Simulation summary

* KCrF6 (R-3, rhombohedral): GW (G0W0 from r2SCAN) computed minimum direct band gap 2.91 eV, computed band-gap energy (incl. SOC) 2.88 eV
* SrLaPd (C2/m, monoclinic): DFT (r2SCAN) ⟨V_Bader⟩(Sr) 27.1 Å^3, ⟨V_Bader⟩(La) 36.7 Å^3, ⟨V_Bader⟩(Pd) 36.4 Å^3
* Ba5Ta4O15 (P-3m1), Cl on O's site, site 6i at 0.16 0.84 0.39, in the growth that favours it most: r2SCAN with HSE06 band edges (remark: further charges may be stable) defect formation energy with EF halfway between the VBM and CBM 0.30 eV
* V2IrSi2 (P4/mbm, tetragonal): DFT (r2SCAN) Ir-site Vzz 7.71 ×10²¹ V/m², EFG asymmetry (Ir) 0.00